When MgZnSeTe (space group Cc) is calculated with r2SCAN, the cell parameter a is 8.580 Å, the b is 8.577 Å, the lattice constant c is 7.343 Å, the theoretical density is 4.451 g/cm^3, the ⟨d<sub>NN</sub>⟩ is 2.547 Å and the lattice angle β of the conventional cell is 125.1 °.

We ran r2SCAN on Mg<sub>6</sub>RhIn<sub>2</sub> (space group P-62m) and found that its cell parameter a is 8.111 Å, its lattice constant c is 3.267 Å, its theoretical density is 4.268 g/cm^3 and its ⟨d<sub>NN</sub>⟩ is 2.826 Å.

When Sn<sub>2</sub>O<sub>3</sub> (space group R-3) ((0001) plane strained biaxially by +1.2%) is calculated with r²SCAN+rVV10, the cell parameter a is 5.378 Å, the lattice constant c is 20.34 Å, the theoretical density is 5.583 g/cm^3, the ⟨d<sub>NN</sub>⟩ is 2.088 Å, the d<sub>min</sub>(Sn–first shell) is 2.071 Å and the distance from tin to the furthest atom in its first coordination sphere is 2.154 Å.

When Sn<sub>5</sub>SSe<sub>3</sub>Te (space group R3m) (-1.5% axial strain in the [0001] direction) is calculated with r2SCAN, the cell parameter a is 4.258 Å, the lattice constant c is 53.03 Å, the theoretical density is 5.922 g/cm^3, the ⟨d<sub>NN</sub>⟩ is 3.007 Å, the d<sub>min</sub>(Se–first shell) is 3.015 Å and the distance from selenium to the furthest atom in its first coordination sphere is 3.020 Å.

When B<sub>3</sub>P<sub>2</sub>Sb (space group P-4m2) is calculated with r2SCAN, the cell parameter a is 3.371 Å, the lattice constant c is 14.41 Å, the theoretical density is 4.384 g/cm^3 and the ⟨d<sub>NN</sub>⟩ is 2.050 Å.

We ran r2SCAN on AgBiO2 (space group C2/m) and found that its cell parameter a is 12.49 Å, its b is 3.522 Å, its lattice constant c is 6.771 Å, its theoretical density is 7.845 g/cm^3, its ⟨d<sub>NN</sub>⟩ is 2.077 Å and its lattice angle β of the conventional cell is 97.27 °.

We ran r2SCAN on Ca<sub>8</sub>SnGeP<sub>2</sub> (space group I4/mmm) (at 1 GPa) and found that its cell parameter a is 7.039 Å, its lattice constant c is 14.03 Å, its theoretical density is 2.743 g/cm^3, its ⟨d<sub>NN</sub>⟩ is 3.021 Å, its d<sub>min</sub>(Ca–first shell) is 3.009 Å and its distance from calcium to the furthest atom in its first coordination sphere is 3.630 Å.

When K2PtCl4 (space group No. 123) is calculated with r2SCAN, the cell parameter a is 7.017 Å, the lattice constant c is 4.125 Å, the theoretical density is 3.394 g/cm^3 and the ⟨d<sub>NN</sub>⟩ is 2.577 Å. In experiments on it, a = 6.99, c = 4.13 Å (K2PtCl4 type) and the density is 3.3 g/cm³.

We ran r2SCAN on Mg4SSe2Te (space group P-4m2) and found that its cell parameter a is 4.269 Å, its lattice constant c is 11.85 Å, its theoretical density is 3.188 g/cm^3, its ⟨d<sub>NN</sub>⟩ is 2.569 Å, its d<sub>min</sub>(Se–first shell) is 2.579 Å and its distance from selenium to the furthest atom in its first coordination sphere is 2.588 Å.

When Ag<sub>2</sub>MnPbTe<sub>4</sub> (space group I-42m) is calculated with r2SCAN, the cell parameter a is 6.430 Å, the lattice constant c is 13.03 Å, the theoretical density is 6.094 g/cm^3 and the ⟨d<sub>NN</sub>⟩ is 2.746 Å.

We ran r2SCAN on B<sub>6</sub>P (space group R-3m) and found that its cell parameter a is 5.978 Å, its lattice constant c is 11.83 Å, its theoretical density is 2.608 g/cm^3, its ⟨d<sub>NN</sub>⟩ is 1.765 Å and its average distance from P to its 3 nearest neighbors is 1.911 Å. Experimentally, it has a = 5.984, c = 11.85 Å (rhombohedral, hexagonal axes) and a density of 2.6 g/cm³ (rhombohedral).

When Ag<sub>2</sub>CdSiSe<sub>4</sub> (space group I-42m) is calculated with r2SCAN, the cell parameter a is 5.833 Å, the lattice constant c is 12.10 Å, the theoretical density is 5.425 g/cm^3 and the ⟨d<sub>NN</sub>⟩ is 2.430 Å.